Calculated properties

| Formula | Space group | System | Method | Remark | Result |
|---|---|---|---|---|---|
| AgIn | - | (100) thin film, thickness: approx. 7 Å, indexing: ordered cell, substitution: Bi for outermost In | rev-vdW-DF2 | doubtful: this method may have relaxed the cell to another structure than the given one | electronic density of states near the Fermi level (within about 0.2 eV) 0.620 states/eV per atom |
| HfTiC | R3m | (11-20) surface, 7.9 Å film | vdW-DF-C09 | - | electronic density of states near the Fermi level (within about 0.2 eV) 0.839 states/eV per atom |
| WMoN2 | P3m1 | (11-20) surface, 7.3 Å film | LDA | - | electronic density of states near the Fermi level (within about 0.2 eV) 0.473 states/eV per atom |
| ZrTiSi2 | Pmc21 | (010) surface, 15.4 Å film | LDA | - | electronic density of states near the Fermi level (within about 0.2 eV) 0.620 states/eV per atom |
| TaW2Mo2 (010) surface | Fmm2 | film 6.8 angstroms in thickness | GGA-PBE | - | electronic density of states near the Fermi level (within about 0.2 eV) 1.024 states/eV per atom |
| TiWAl4 (010) surface | Amm2 | film 5.7 angstroms in thickness | GGA-PBEsol | - | electronic density of states near the Fermi level (within about 0.2 eV) 0.820 states/eV per atom |
| TiSn2Se6 | R-3 | sheet, 2 layers | LDA | doubtful: the cells may differ in a second way, such as a distortion that only some of them made, so their differences needn't come from the stated change | electronic density of states near the Fermi level (within about 0.2 eV) 0.334 states/eV per atom |
| Ti2Cu | I4/mmm | (001) surface, 21.2 Å film | r²SCAN | - | electronic density of states near the Fermi level (within about 0.2 eV) 1.050 states/eV per atom |
| C49 TiSi2 | Cmcm | (001) surface, 8.9 Å film | GGA-PBE | - | electronic density of states near the Fermi level (within about 0.2 eV) 0.368 states/eV per atom |
| ordered W0.5Mo0.5 (001) surface | Imma | film 4.4 angstroms in thickness | GGA-PBEsol | - | electronic density of states near the Fermi level (within about 0.2 eV) 0.861 states/eV per atom |
| TiS2 | P-3m1 | sheet, 2 layers | LDA | doubtful | electronic density of states near the Fermi level (within about 0.2 eV) 0.163 states/eV per atom |
| Ta (110) surface | Im-3m | film 9.3 angstroms in thickness | BLYP | - | electronic density of states near the Fermi level (within about 0.2 eV) 1.390 states/eV per atom |
| Ti2CN | R-3m | - | LDA | - | electronic density of states near the Fermi level (within about 0.2 eV) 0.323 states/eV per atom |
| MgIn | P4/mmm | (110) surface, 11.6 Å film | GGA-PBE | - | electronic density of states near the Fermi level (within about 0.2 eV) 0.490 states/eV per atom |
| CuSnO2 | P4mm | 2D slab, 3 layers thick | GGA-PBEsol | doubtful | electronic density of states near the Fermi level (within about 0.2 eV) 0.417 states/eV per atom |
| FeCo2Pt3 | C2/m | - | GGA-PBE | - | electronic density of states near the Fermi level (within about 0.2 eV) 1.086 states/eV per atom; spin polarization P close to the Fermi level -63.85 %; maximum local spin moment 3.030 μ_B |
| WGeSi (110) surface | I4mm | film 11.5 angstroms in thickness | rev-vdW-DF2 | - | electronic density of states near the Fermi level (within about 0.2 eV) 0.579 states/eV per atom |
| Mg2Zn (10-10) surface | P-62m | film 13.9 angstroms in thickness | GGA-PBE | - | electronic density of states near the Fermi level (within about 0.2 eV) 0.391 states/eV per atom |
| HfVS4 | P2/m | 2D slab, thickness 1 layer | PBE+D3(BJ) | - | electronic density of states near the Fermi level (within about 0.2 eV) 0.462 states/eV per atom; spin polarization P close to the Fermi level 90.94 %; maximum local spin moment 1.031 μ_B |
| 4H-Cu | P63/mmc | - | PBEsol+D3(BJ) | - | electronic density of states near the Fermi level (within about 0.2 eV) 0.304 states/eV per atom; average v_F 10.35 10⁵ m/s |
| W2HfMoS4Se4 | Pm | 2D slab, 2 layers thick | PBE+D3(BJ) | - | electronic density of states near the Fermi level (within about 0.2 eV) 0.383 states/eV per atom |
| Pb3CSe | P3m1 | sheet, 1 layer | GGA-PBE | - | electronic density of states near the Fermi level (within about 0.2 eV) 0.424 states/eV per atom |
| ordered Sn0.5Ge0.5 (001) surface | Pmma | H-terminated 18.5 Å slab | GGA-PBEsol | - | electronic density of states near the Fermi level (within about 0.2 eV) 0.052 states/eV per atom; surface energy referenced to the bulk and molecular H2 0.776 J/m^2 |
| WMoSi4 | Cmmm | (100) surface, 9.1 Å film | GGA-PBEsol | - | electronic density of states near the Fermi level (within about 0.2 eV) 0.464 states/eV per atom |
| Ge3C (100) surface | P-4m2 | film 16.3 angstroms in thickness | GGA-PBEsol | - | electronic density of states near the Fermi level (within about 0.2 eV) 0.127 states/eV per atom |
| GdN (001) surface | Fm-3m | film 12.2 angstroms in thickness | LDA | doubtful | electronic density of states near the Fermi level (within about 0.2 eV) 0.033 states/eV per atom; spin polarization P close to the Fermi level 51.01 % |
| ordered BaGe0.5Si0.5 | - | (010) thin film, thickness: approx. 8 Å, indexing: ordered cell, substitution: Sb for outermost Si | GGA-PBEsol | - | electronic density of states near the Fermi level (within about 0.2 eV) 0.886 states/eV per atom |
| NiCu2 (100) surface | Immm | film 6.2 angstroms in thickness | GGA-PBEsol | doubtful | electronic density of states near the Fermi level (within about 0.2 eV) 0.692 states/eV per atom |
| MoSi2-type Ti2Pd | I4/mmm | - | revPBE | - | electronic density of states near the Fermi level (within about 0.2 eV) 0.618 states/eV per atom; average v_F 4.231 10⁵ m/s |
| NaAu2CdGe2 | Imm2 | - | GGA-PBEsol | - | electronic density of states near the Fermi level (within about 0.2 eV) 0.250 states/eV per atom; Hill shear modulus 20.82 GPa; E_VRH 56.98 GPa |
| Pb3Ge2Si | P3m1 | (11-20) surface, 6.8 Å film | GGA-PBE | - | electronic density of states near the Fermi level (within about 0.2 eV) 0.378 states/eV per atom |
| AgCu | P4/nmm | - | r²SCAN | - | electronic density of states near the Fermi level (within about 0.2 eV) 0.270 states/eV per atom; average v_F 11.30 10⁵ m/s |